Calculated properties

a-SiO<sub>2</sub> with a surface OH coverage of 4.1 per nm², reaction O-H* + MoCl5 → O-MoCl4* + HCl at a full inhibitor layer of trimethoxy(phenyl)silane (bound by SiPh(OMe)3 + H* → SiC8H11O2* + CH4O; 2.1 per nm²), 1.45 nm² cell by rev-vdW-DF2//r2SCAN+rVV10 (remark: not checked against measurements; an unconfirmed saddle; one patch of a glass that a learned potential made; the slab has a lower form) => E<sub>TS</sub> − E(separated reactants) 0.34 eV, E<sub>TS</sub> − E<sub>IS</sub>, with the adsorbed state as initial state (IS) 0.91 eV, ΔE<sub>TS</sub> = E<sub>TS</sub>(with inhibitor) − E<sub>TS</sub>(without inhibitor), best site on each surface 0.65 eV